{"compound": "HfZrTiN3", "space_group": "Imm2", "method": "WC", "density of states within about 0.2 eV of the Fermi level [states/eV per atom]": 0.379}
{"compound": "CoNiCu2", "space_group": "P3m1", "system": "-1.6% biaxial strain in the (0001) plane", "method": "PBEsol", "density of states within about 0.2 eV of the Fermi level [states/eV per atom]": 0.651, "spin polarisation near the Fermi level [%]": -34.24, "largest spin moment on one atom [μB]": 1.633, "energy relative to the unstrained cell [meV/atom]": 8.369, "mean in-plane stress, positive in tension [GPa]": -7.326}
{"compound": "IrPt₃Si₄", "space_group": "Pm, No. 6", "method": "r2SCAN", "density of states within about 0.2 eV of the Fermi level [states/eV per atom]": 0.211}
{"compound": "ScInS₂Se", "space_group": "P2/m, No. 10", "system": "same cell size and shape as ScGaS₂Se", "method": "PBEsol", "density of states within about 0.2 eV of the Fermi level [states/eV per atom]": 0.113}
{"compound": "CoNi₃Si₄", "space_group": "R3, No. 146", "method": "WC", "density of states within about 0.2 eV of the Fermi level [states/eV per atom]": 0.308}
{"compound": "tetra-auricupride (AuCu)", "method": "PBE+SOC", "density of states within about 0.2 eV of the Fermi level [states/eV per atom]": 0.293}
{"compound": "TaVN₂", "space_group": "P4/mmm, No. 123", "method": "PBEsol", "density of states within about 0.2 eV of the Fermi level [states/eV per atom]": 0.723, "mean Fermi velocity [10⁵ m/s]": 4.952}
{"compound": "HfWCo", "space_group": "Fmmm", "system": "-0.75% biaxial strain in the (100) plane", "method": "PBEsol", "density of states within about 0.2 eV of the Fermi level [states/eV per atom]": 0.814, "energy relative to the unstrained cell [meV/atom]": 2.305, "mean in-plane stress, positive in tension [GPa]": -3.130}